formula & case & method & remark & result \\
\hline
V_O in amorphous Ga-Zn-O (Ga:Zn = 2:1 at. ratio) & S5 (168-atom structural model) & DD-PBE0 + transition-state theory with r²SCAN prefactors & a learned potential made the glass; not checked against measurements; a lower path may be missing & log10 of the defect diffusion coefficient in cm²/s at 100 °C, with the Fermi level at the CBM and trapping at charge 0 -42.0; log10 of the defect diffusion coefficient in cm²/s at 200 °C, with the Fermi level at the CBM and trapping at charge 0 -33.4; log10 of the defect diffusion coefficient in cm²/s at 300 °C, with the Fermi level at the CBM and trapping at charge 0 -27.8; log10 of the defect diffusion coefficient in cm²/s at 400 °C, with the Fermi level at the CBM and trapping at charge 0 -23.8 \\
low-density a-InGaZnO$_{4}$ containing one V_O, ρ = 4.75 g cm⁻³ & S5 (168-atom structural model) & HISS + transition-state theory with r²SCAN prefactors & a learned potential made the glass; not checked against measurements; the highest saddle's energy is only estimated; corrected for the glass's own relaxation & log10 of the defect diffusion coefficient in cm²/s for charge state +2 at 100 °C -22.5; log10 of the defect diffusion coefficient in cm²/s for charge state +2 at 200 °C -18.0; log10 of the defect diffusion coefficient in cm²/s for charge state +2 at 300 °C -15.1; log10 of the defect diffusion coefficient in cm²/s for charge state +2 at 400 °C -13.1 \\
V_O in amorphous In-Zn-O (In:Zn = 1:3 at. ratio) & mean over samples & HSE06 (relaxed in HSE06) + transition-state theory with r²SCAN prefactors & a learned potential made the glass; not checked against measurements & log10 of the defect diffusion coefficient in cm²/s for charge state +2 at 100 °C -18.5; log10 of the defect diffusion coefficient in cm²/s for charge state +2 at 200 °C -14.8; log10 of the defect diffusion coefficient in cm²/s for charge state +2 at 300 °C -12.5; log10 of the defect diffusion coefficient in cm²/s for charge state +2 at 400 °C -10.9 \\
V_O in amorphous Ga-Zn-O (Ga:Zn = 1:5 at. ratio) & S2 (150-atom structural model) & HISS + transition-state theory with r²SCAN prefactors & a learned potential made the glass; not checked against measurements & log10 of the defect diffusion coefficient in cm²/s at 100 °C, with the Fermi level at the CBM and trapping at charge 0 -40.3; log10 of the defect diffusion coefficient in cm²/s at 200 °C, with the Fermi level at the CBM and trapping at charge 0 -32.0; log10 of the defect diffusion coefficient in cm²/s at 300 °C, with the Fermi level at the CBM and trapping at charge 0 -26.6; log10 of the defect diffusion coefficient in cm²/s at 400 °C, with the Fermi level at the CBM and trapping at charge 0 -22.7 \\
O-vacancy defect in a-In-Ga-Zn-O of metal composition In:Ga:Zn = 1:3:2 (atomic) & S7 (168-atom structural model) & r²SCAN + transition-state theory & a learned potential made the glass; not checked against measurements & log10 of the defect diffusion coefficient in cm²/s for charge state +2 at 100 °C -18.1; log10 of the defect diffusion coefficient in cm²/s for charge state +2 at 200 °C -14.6; log10 of the defect diffusion coefficient in cm²/s for charge state +2 at 300 °C -12.3; log10 of the defect diffusion coefficient in cm²/s for charge state +2 at 400 °C -10.7 \\
O-vacancy defect in a-In-Ga-Zn-O of metal composition In:Ga:Zn = 2:3:1 (atomic) & mean over samples & HISS + transition-state theory with r²SCAN prefactors & a learned potential made the glass; not checked against measurements & log10 of the defect diffusion coefficient in cm²/s for charge state +2 at 100 °C -23.0; log10 of the defect diffusion coefficient in cm²/s for charge state +2 at 200 °C -18.4; log10 of the defect diffusion coefficient in cm²/s for charge state +2 at 300 °C -15.3; log10 of the defect diffusion coefficient in cm²/s for charge state +2 at 400 °C -13.2 \\
O-vacancy defect in a-In-Ga-Zn-O of metal composition In:Ga:Zn = 1:4:1 (atomic) & S3 (174-atom structural model) & HSE06 + transition-state theory with r²SCAN prefactors & a learned potential made the glass; not checked against measurements & log10 of the defect diffusion coefficient in cm²/s for charge state +2 at 100 °C -21.4; log10 of the defect diffusion coefficient in cm²/s for charge state +2 at 200 °C -17.1; log10 of the defect diffusion coefficient in cm²/s for charge state +2 at 300 °C -14.2; log10 of the defect diffusion coefficient in cm²/s for charge state +2 at 400 °C -12.1 \\
H_i in a-In-Ga-Zn-O (In:Ga:Zn = 3:1:1) & S5 (168-atom structural model) & HISS + transition-state theory with r²SCAN prefactors & a learned potential made the glass; the activation energy is too high, to judge by measurements; the highest saddle's energy is only estimated & log10 of the defect diffusion coefficient in cm²/s for charge state +1 at 100 °C -18.6; log10 of the defect diffusion coefficient in cm²/s for charge state +1 at 200 °C -14.8; log10 of the defect diffusion coefficient in cm²/s for charge state +1 at 300 °C -12.4; log10 of the defect diffusion coefficient in cm²/s for charge state +1 at 400 °C -10.7 \\
O-vacancy defect in a-In-Ga-Zn-O of metal composition In:Ga:Zn = 10:1:1 (atomic) & S3 (177-atom structural model) & r²SCAN + transition-state theory & a learned potential made the glass; not checked against measurements; corrected for the glass's own relaxation & log10 of the defect diffusion coefficient in cm²/s for charge state +2 at 100 °C -17.9; log10 of the defect diffusion coefficient in cm²/s for charge state +2 at 200 °C -14.4; log10 of the defect diffusion coefficient in cm²/s for charge state +2 at 300 °C -12.2; log10 of the defect diffusion coefficient in cm²/s for charge state +2 at 400 °C -10.6 \\
V_O in amorphous In-Ga-O (In:Ga = 1:1 at. ratio) & S7 (180-atom structural model) & DD-PBE0 + transition-state theory with r²SCAN prefactors & a learned potential made the glass; not checked against measurements; corrected for the glass's own relaxation & log10 of the defect diffusion coefficient in cm²/s at 100 °C, with the Fermi level at the CBM and trapping at charge 0 -25.8; log10 of the defect diffusion coefficient in cm²/s at 200 °C, with the Fermi level at the CBM and trapping at charge 0 -20.6; log10 of the defect diffusion coefficient in cm²/s at 300 °C, with the Fermi level at the CBM and trapping at charge 0 -17.2; log10 of the defect diffusion coefficient in cm²/s at 400 °C, with the Fermi level at the CBM and trapping at charge 0 -14.9 \\
interstitial H in amorphous Ga-Zn-O with an Ga/Zn atomic ratio of 1/1 & S5 (162-atom structural model) & HSE06 + transition-state theory with r²SCAN prefactors & a learned potential made the glass; the activation energy is too high, to judge by measurements & log10 of the defect diffusion coefficient in cm²/s for charge state +1 at 100 °C -15.4; log10 of the defect diffusion coefficient in cm²/s for charge state +1 at 200 °C -12.6; log10 of the defect diffusion coefficient in cm²/s for charge state +1 at 300 °C -10.8; log10 of the defect diffusion coefficient in cm²/s for charge state +1 at 400 °C -9.5 \\
an O vacancy in amorphous Ga-Zn oxide (Ga:Zn = 1:2) & 156-atom sample no. 4 & r²SCAN + transition-state theory & a learned potential made the glass; not checked against measurements & log10 of the defect diffusion coefficient in cm²/s for charge state +2 at 100 °C -25.3; log10 of the defect diffusion coefficient in cm²/s for charge state +2 at 200 °C -19.7; log10 of the defect diffusion coefficient in cm²/s for charge state +2 at 300 °C -16.1; log10 of the defect diffusion coefficient in cm²/s for charge state +2 at 400 °C -13.6 \\
interstitial H in amorphous In-Ga-Zn oxide (In:Ga:Zn = 3:2:1) & mean over samples & r²SCAN + transition-state theory & a learned potential made the glass; the activation energy is too high, to judge by measurements & log10 of the defect diffusion coefficient in cm²/s for charge state +1 at 100 °C -16.8; log10 of the defect diffusion coefficient in cm²/s for charge state +1 at 200 °C -13.5; log10 of the defect diffusion coefficient in cm²/s for charge state +1 at 300 °C -11.4; log10 of the defect diffusion coefficient in cm²/s for charge state +1 at 400 °C -10.0 \\
O-vacancy defect in a-In-Ga-Zn-O of metal composition In:Ga:Zn = 1:2:1 (atomic) & S8 (171-atom structural model) & HSE06 (relaxed in HSE06) + transition-state theory with r²SCAN prefactors & a learned potential made the glass; not checked against measurements; the highest saddle's energy is only estimated; corrected for the glass's own relaxation & log10 of the defect diffusion coefficient in cm²/s for charge state +2 at 100 °C -19.2; log10 of the defect diffusion coefficient in cm²/s for charge state +2 at 200 °C -15.5; log10 of the defect diffusion coefficient in cm²/s for charge state +2 at 300 °C -13.0; log10 of the defect diffusion coefficient in cm²/s for charge state +2 at 400 °C -11.3 \\
interstitial H in amorphous In-Ga-Zn oxide (In:Ga:Zn = 1:1:2) & 162-atom sample no. 6 & DD-PBE0 + transition-state theory with r²SCAN prefactors & a learned potential made the glass; the activation energy is too high, to judge by measurements & log10 of the defect diffusion coefficient in cm²/s for charge state +1 at 100 °C -18.1; log10 of the defect diffusion coefficient in cm²/s for charge state +1 at 200 °C -14.4; log10 of the defect diffusion coefficient in cm²/s for charge state +1 at 300 °C -12.1; log10 of the defect diffusion coefficient in cm²/s for charge state +1 at 400 °C -10.5 \\
interstitial H in amorphous Ga-Zn-O with an Ga/Zn atomic ratio of 5/1 & S8 (174-atom structural model) & HSE06 + transition-state theory with r²SCAN prefactors & a learned potential made the glass; the activation energy is too high, to judge by measurements & log10 of the defect diffusion coefficient in cm²/s for charge state +1 at 100 °C -18.7; log10 of the defect diffusion coefficient in cm²/s for charge state +1 at 200 °C -14.9; log10 of the defect diffusion coefficient in cm²/s for charge state +1 at 300 °C -12.4; log10 of the defect diffusion coefficient in cm²/s for charge state +1 at 400 °C -10.7 \\
an O vacancy in amorphous In-Ga-Zn oxide (In:Ga:Zn = 2:1:1) & 171-atom sample no. 1 & HSE06 + transition-state theory with r²SCAN prefactors & a learned potential made the glass; not checked against measurements; corrected for the glass's own relaxation & log10 of the defect diffusion coefficient in cm²/s for charge state +2 at 100 °C -20.2; log10 of the defect diffusion coefficient in cm²/s for charge state +2 at 200 °C -16.0; log10 of the defect diffusion coefficient in cm²/s for charge state +2 at 300 °C -13.3; log10 of the defect diffusion coefficient in cm²/s for charge state +2 at 400 °C -11.4 \\
an O vacancy in amorphous In-Ga-Zn oxide (In:Ga:Zn = 1:1:4) & 156-atom sample no. 2 & HSE06 + transition-state theory with r²SCAN prefactors & a learned potential made the glass; not checked against measurements; corrected for the glass's own relaxation & log10 of the defect diffusion coefficient in cm²/s at 400 °C, with the Fermi level at the CBM and trapping at charge 0 -10.6 \\
O-vacancy defect in a-In-Ga-Zn-O of metal composition In:Ga:Zn = 3:1:2 (atomic) & S6 (168-atom structural model) & HSE06 + transition-state theory with r²SCAN prefactors & a learned potential made the glass; not checked against measurements; corrected for the glass's own relaxation; a lower path may be missing & log10 of the defect diffusion coefficient in cm²/s at 200 °C, with the Fermi level at the CBM and trapping at charge 0 -16.4 \\
interstitial H in amorphous Ga2O3 & 180-atom sample no. 2 & r²SCAN + transition-state theory & a learned potential made the glass; the activation energy is too high, to judge by measurements & log10 of the defect diffusion coefficient in cm²/s for charge state +1 at 100 °C -17.5; log10 of the defect diffusion coefficient in cm²/s for charge state +1 at 200 °C -14.1; log10 of the defect diffusion coefficient in cm²/s for charge state +1 at 300 °C -11.9; log10 of the defect diffusion coefficient in cm²/s for charge state +1 at 400 °C -10.3 \\